First-principles data

PBEsol+D3(BJ) gives MgLa2GeO6 in R-3 (+3% uniaxial strain along [11-20]) a calculated band gap of 3.8 eV.

HISS gives BaSr3AsBiO in No. 107 a calculated band gap of 1.6 eV.